First-principles data

DFT (PBEsol) gives a (100)-oriented Cs2SnBrCl5 surface (I4mm) (14.8 Å thick film) an IP of 7.00 eV.

PET-OMat-S (machine-learned potential) gives ordered Ge0.375Si0.625 (Amm2) a VRH shear modulus G of 54.38 GPa, a modulus of elasticity (Hill average) of 131.0 GPa, a Voigt-Reuss-Hill Poisson ratio ν_VRH of 0.204, a Vickers hardness predicted by an empirical model of 8.211 GPa, an aggregate compressional wave velocity VP of 6.508 km/s and a transverse acoustic velocity vT in polycrystalline form of 3.967 km/s.

PBE+D3(BJ) predicts that a 2D slab of 4Hc-tantalum diselenide (number of layers: 3) has an electronic density of states near the Fermi level (within about 0.2 eV) of 0.778 states/eV per atom.

r2SCAN+D3(BJ) predicts that a 2D slab of GeCrTe3 (R-3) (1-layer-thick film) has a net magnetic moment μ of 0.60 μB per atom.

DFT (PBE) gives a (001)-oriented film of Ta2NbSi6 (approximately 13 Å in thickness, {0001}-oriented in the parent hexagonal frame, tungsten in place of the outermost tantalum) a work function of 4.52 eV.

optB86b-vdW predicts that fluorite-type cobalt disilicide has an electronic density of states near the Fermi level (within about 0.2 eV) of 0.342 states/eV per atom and an average Fermi velocity of 7.528 10⁵ m/s.

SevenNet-0 (machine-learned potential) gives Ag2TaNbO6 (C2) a K0 of 57 GPa.

WC gives MoN (molybdenum mononitride) (P6_3/mmc) an electronic density of states near the Fermi level (within about 0.4 eV) of 0.419 states/eV per atom.

DFT (r2SCAN) gives Hf2TiNiSi4 (Pm) a volume per atom of 15.6 Å³ per atom.

DFT (PBE) gives an iron-on-rhodium substitution (FeRh) in CsCl-type rhodium aluminide (sublattice concentration 1/16) an electronic density of states near the Fermi level (within about 0.4 eV) of 0.264 states/eV per atom.

DFT (PBE) gives Mg2CdPI3 (P4/mmm) a cell parameter a of 5.923 Å, a c-axis lattice parameter of 5.788 Å, a calculated density of 4.683 g/cc, a mean NN distance of 2.904 Å and an I–neighbour distance averaged over the 4 closest atoms of 2.939 Å.

DFT (PBEsol) gives Ga2Al3PAs4 (I-4m2) (remark: without LO-TO splitting) a top zone-centre optical mode of 423 cm⁻¹.

DFT (PBE) gives Ba4SnPbO8 (Cmmm) an ε∞ (isotropic average) of 4.748 and an orientationally averaged refractive index in the long-wavelength limit of 2.179.

DFT (PBE) gives inverse perovskite Ba3PbO (remark: doubtful) a cell parameter a of 5.512 Å, a mean NN distance of 2.985 Å and a Ba–neighbour distance averaged over the 2 closest atoms of 2.756 Å. Measurements on it find a = 5.459 Å (antiperovskite).

PET-OMat-S (machine-learned potential) predicts that a neutral hydrogen interstitial (H_i) in ordered CdS0.75Se0.25 (P3m1) (32-atom simulation cell, with respect to the elemental phases) has an energy of formation of 1.11 eV.

DFT (PBE) predicts that a germanium-on-silicon substitution (GeSi) (site 1 of 2) in PtPdSi2 (P2_1/m) (with 12.5% germanium and -3% equibiaxial strain parallel to (010) in the ordered crystal's frame) has an electronic density of states near the Fermi level (within about 0.4 eV) of 0.236 states/eV per atom.

DFT (r2SCAN) gives a (010)-oriented TiIrO4 surface (Cmmm) (6.4 Å thick film) a surface energy of 1.03 J m-2.

PBE0@PBE gives a (001)-oriented Al2Si2O7 surface (C2/c) (8.8 Å thick film) a calculated VBM–CBM gap of 7.19 eV.

DFT (r2SCAN) gives a hafnium-on-titanium substitution (HfTi) (3-fold site) in titanium aluminum carbide 312 MAX phase (sublattice concentration 1/24) an electronic density of states near the Fermi level (within about 0.4 eV) of 0.295 states/eV per atom.

MACE-MPA-0 (machine-learned potential) gives a neutral zinc antisite on the indium site (ZnIn) in cubic indium zinc sulfide (28-atom simulation cell, with respect to the elemental phases) an energy of formation of 0.68 eV.

DFT (PBE) gives the (11-20) surface of ScAlO3 (scandium aluminate) (R3c) (10.2 Å thick film) an IP of 6.65 eV.

DFT (PBE) gives RhCo3Si4 (R3) (under +1.6% of biaxial strain in the (0001) plane ({111} on the underlying cubic axes)) a cell parameter a of 6.471 Å and a c-axis lattice parameter of 7.767 Å.

rev-vdW-DF2 gives a 2D slab of MoSeTe (P6_3mc) (1-layer-thick film) a formation enthalpy of -0.36 eV atom⁻¹.

PBE+D3(BJ) gives Bi4Sb4Se3S3Te6 (Pm) an electron band mass of 0.23 m_e.